According to r2SCAN on r2SCAN+rVV10 geometries, a surface F atom (bonded to 2 Hf; 3.0 Å below the adsorbate-free surface's top heavy atom) beside intact adsorbed acetylacetone (enol) on monoclinic HfO₂ (1̄11) surface after fluorination (18.3 × 10¹⁴ F atoms/cm²) (coverage 0.76 per nm²) (remark: the surface is metastable, as it has a lower form; a bond of the surface opens) has a ground-state Bader charge of F of -0.76 e and a q_Bader(F) with the core hole (hole charge included) of -0.03 e.
At the r2SCAN on r2SCAN+rVV10 geometries level, an F atom (in C2H6FSi; bonded to Si, and to Al of the surface) of reacted SiMe3F (split into C2H6FSi (on Al and O) and CH3 (on Al)) on clean (0001) face of Al₂O₃ in the alpha phase (coverage 0.73 per nm²) (remark: other products may be lower) shows a ground-state Bader charge of F of -0.89 e, a q_Bader(F) with the core hole (hole charge included) of -0.08 e and a Bader electrons gained by the adsorbate upon core-hole creation (overestimates the charge transfer) of 0.13.
According to r2SCAN on r2SCAN+rVV10 geometries, an F atom (bonded to Si of the surface) of reacted XeF2 (split into FXe (on O) and F (on Si)) on dried amorphous SiO₂ surface with strained, exposed Si and a free OH density of 1.4 nm⁻² (coverage 0.69 per nm²) (remark: one small patch, and a learned potential made the glass; the surface is metastable, as it has a lower form; other products may be lower) has a ground-state Bader charge of F of -0.84 e, a q_Bader(F) with the core hole (hole charge included) of 0.01 e and a Bader electrons gained by the adsorbate upon core-hole creation (overestimates the charge transfer) of 0.13.